Computed values

Task: estimate the r2SCAN+rVV10 result for PbMgSe2 (R3m).
Answer: CBM effective mass 0.35 m_e